DFT results

We ran r2SCAN on the (010) surface of Nb2BN (Cmcm) and found that its γ_surf is 1.69 J/m². When a PdTe7O15(111) slab (P1) is calculated with r2SCAN+rVV10, the γ_surf is 0.58 J/m². We ran r2SCAN on a Th2HfO6(0001) slab (P-3m1) and found that its γ_surf is 0.79 J/m². We ran r2SCAN on the (110) surface of CaNb3O8 (Cm) and found that its γ_surf is 0.71 J/m².